Calculated properties

[r2SCAN+rVV10] Ba1 F12 Rh2 (P-1): Néel temperature TN = 18 K, mean-field ordering temperature = 33 K, Weiss temperature θW = 30 K, magnon bandwidth W = 18 meV, spin-wave velocity along the fastest direction = 0.89 km s⁻¹, minimum spin-wave velocity = 0.34 km s⁻¹
[r2SCAN+U] Hf1 O4 V1 (P2/c): Néel temperature TN = 5.2 K, mean-field ordering temperature = 6.7 K, Weiss temperature θW = 1.4 K, magnon bandwidth W = 4.9 meV, spin-wave velocity along the fastest direction = 1.1 km s⁻¹, minimum spin-wave velocity = 0.77 km s⁻¹
[r2SCAN+rVV10] Cl4 I2 K2 Tc1 (C2/m): Néel temperature TN = 21 K, mean-field ordering temperature = 30 K, Weiss temperature θW = -46 K, magnon bandwidth W = 6.5 meV, spin-wave velocity along the fastest direction = 5.2 km s⁻¹, minimum spin-wave velocity = 2.1 km s⁻¹
[r2SCAN+U] Fe1 O4 Se1 (Pnma): Néel temperature TN = 34 K, mean-field ordering temperature = 40 K, Weiss temperature θW = -36 K, magnon bandwidth W = 5.6 meV, spin-wave velocity along the fastest direction = 2.8 km s⁻¹, minimum spin-wave velocity = 2.2 km s⁻¹
[r2SCAN+U] O4 V1 Zr1 (P2/c): Néel temperature TN = 6.2 K, mean-field ordering temperature = 8.4 K, Weiss temperature θW = -0.70 K, magnon bandwidth W = 6.0 meV, spin-wave velocity along the fastest direction = 1.9 km s⁻¹, minimum spin-wave velocity = 0.57 km s⁻¹
[r2SCAN+U] rhombohedral FeF3 (R-3c): Néel temperature TN = 376 K, mean-field ordering temperature = 531 K, Weiss temperature θW = -566 K, magnon bandwidth W = 55 meV, spin-wave velocity along the fastest direction = 18 km s⁻¹; vs experimental value: Néel temperature = 362 K (VF3 type, canted antiferromagnet, onset of weak ferromagnetism, magnetic measurement), Curie-Weiss temperature = -610 K (rhombohedral, single crystal)
[r2SCAN+U] Cu2 F2 H3 K1 O8 P2 (C2/m): Néel temperature TN = 2.0 K, mean-field ordering temperature = 3.2 K, Weiss temperature θW = 0.83 K, magnon bandwidth W = 2.5 meV, spin-wave velocity along the fastest direction = 0.70 km s⁻¹, minimum spin-wave velocity = 0.11 km s⁻¹
[r2SCAN+U] Ge1 Mo1 O6 Zr1 (P4_2nm): Néel temperature TN = 35 K, mean-field ordering temperature = 48 K, Weiss temperature θW = -49 K, magnon bandwidth W = 13 meV, spin-wave velocity along the fastest direction = 5.5 km s⁻¹